Within r²SCAN, Sr3Zr2NbO9 [P-3m1] is found to have a volume of 14 Å³/atom.

A two-dimensional crystal of ordered InTe0.5Se0.25S0.25 [Pm] (number of layers: 1) was studied in LDA, where its calculated smallest direct gap equals 1.334 eV.

Within MACE-MPA-0 (machine-learned potential), a (100)-oriented surface of alpha-ZrSi [Pnma] (3.5 Å thin film) is found to have a surface energy of 2.2 J/m2.

Within PBE+rVV10L, intermetallic Ta3Fe [Fm-3m] is found to have a density of states within about 0.4 eV of the Fermi level of 0.802 states/eV per atom.

Within GGA-PBE, a P dopant on a S site (site 3 of 4) in Nb3S2O2 [Pm] (with 25% phosphorus) is found to have a density of states within about 0.4 eV of the Fermi level of 0.464 states/eV per atom.

Within PW91, an Ir dopant on a Pt site (4-fold site) in LaPt2GeSi [P4/nmm] (with 25% iridium) is found to have a density of states within about 0.4 eV of the Fermi level of 0.497 states/eV per atom.

Within PBE+D4, a Si dopant on a Sb site in HgSb2O6 [P-31m] (sublattice concentration 1/6) (remark: doubtful: it includes the strain energy of another functional's geometry) is found to have a substitution energy of -2.6 eV.

A (10-10)-oriented surface of V2AlC MAX phase [P63/mmc] (12.5 Å thin film) was studied in GGA-PBEsol, where its work function equals 3.9 eV.

An As dopant on a S site in TaMoS2Te2 [P-6m2] (sublattice concentration 1/8) was studied in PBE+D3(BJ), where its density of states within about 0.4 eV of the Fermi level equals 0.506 states/eV per atom.

intermetallic Ni3In2Bi2 [C2/m] was studied in GGA-PBE, where its volume equals 20 Å³/atom.

Ca2Mg4As3N [Cm] was studied in GGA-PBE, where its hole mass (harmonic mean over directions) equals 0.311 m_e, its shear modulus (Hill average) equals 30.38 GPa, its Young's modulus (Hill average) equals 75.22 GPa, its highest zone-centre vibration of the computed cell equals 406.4 cm⁻¹, its energy of mixing from CaMg2N2 and CaMg2As2 in the P-3m1 structure equals 108.6 meV/atom and its Poisson's ratio (Hill average) equals 0.238.

A (311)-oriented surface of Ge (5.2 Å film with H-terminated surfaces) was studied in GGA-PBEsol, where its calculated band gap equals 1.8 eV.

Within optB86b-vdW+U, Zn2SiGeP4 [I-4] is found to have a volume of 19 Å³/atom.

A (100)-oriented surface of intermetallic TaZrCu [I4mm] (8.6 Å thin film) was studied in GGA-PBE, where its density of states within about 0.2 eV of the Fermi level equals 1.008 states/eV per atom.

A (10-10)-oriented surface of AgHF2 [R-3m] (8.9 Å thin film) was studied in GGA-PBE, where its surface energy equals 0.2 J/m2.

A neutral Se monovacancy in NbWSe2Te2 [P-6m2] (24-atom supercell) was studied in rVV10, where its mean outward shift of the defect site's first shell of neighbours equals -0.049 Å and its largest shift of a host atom equals 0.059 Å.